Calculated properties

We ran DFT-r2SCAN on Mg6Ir2Cu (space group P-3m1) and found that its formation enthalpy is -0.25 eV per atom.
We ran DFT-r2SCAN on Y2Ga2AlSb5 (space group #160) and found that its formation enthalpy is -0.38 eV per atom.
We ran DFT-PBEsol on LiO2Cl (space group #15) and found that its formation enthalpy is -0.76 eV per atom.
We ran DFT-r2SCAN on HfSnO4 (space group #141) and found that its formation enthalpy is -2.62 eV per atom.